{"formula": "V_O–H pair near the amorphous SiO₂/β-Ga₂O₃(2̄01) heterointerface", "case": "β-Ga₂O₃, d = 1.0 Å from interface 1", "xc": "HSE06", "remark": "one site in one model; one charge is only metastable; the passivant doesn't stay bonded at the defect; an unsure charge correction; its depth differs with its charge; this method missed its lab check", "(+3/+2) charge-state transition level above the valence-band edge of β-Ga₂O₃ [eV]": 4.40}
{"formula": "C on O's site near the interface of amorphous Al2O3 on β-Ga2O3(-201)", "case": "β-Ga₂O₃, d = 3.4 Å from interface 1", "xc": "HISS", "remark": "one site in one model; a metastable level in HSE06; includes a wider rearrangement of the stack; an unsure charge correction; the same calculation in HSE06 missed its lab check", "(+3/+2) charge-state transition level above the valence-band edge of β-Ga₂O₃ [eV]": 3.35}